Computed values

At the LAK on r2SCAN geometries level, an O atom (bonded to 2 In and 1 Ga; 3.06 Å from the defect) at interstitial H (charge -1; as a hydroxyl; nearest metals Zn at 2.4 Å, In at 2.5 Å, Zn at 2.5 Å, Zn at 2.9 Å and Ga at 3.1 Å) in amorphous InGaZnO4 of low density (4.75 g/cm³) (remark: such values missed their lab check; a learned potential made the glass; metals trap two of the electrons, and in HSE06 such forms are almost never as stable as charge +1) shows a NQCC C_Q for ¹⁷O of 4.62 MHz.